LDA run on Bi3Se4 (space group R-3m), sheet, 1 layer finished: E_f = -0.28 eV per atom